DFT results

2H-WS₂, oxygen–vacancy defect pair (OS–VS) by hybrid DFT (HSE06) => (0/-) defect level above the top of the valence band 1.08 eV, (0/-) defect level below the bottom of the conduction band 0.43 eV